DFT results

Compound & Case & Method & Remark & Isotropic ¹¹⁹Sn hyperfine coupling constant A_iso [MHz] & Anisotropic ¹¹⁹Sn hyperfine coupling constant b (A∥ = a + 2b) [MHz] \\
\hline
rutile SnO2 & F(O)–Zn(Sn), charge 0, spin 1/2, about Cs symmetry, nucleus: Sn with 6 O at 2.01 to 2.14 Å, 2.14 Å from the atom with the most spin & HSE06 hybrid DFT & the isotropic part lacks core polarization & 144 & 5.62 \\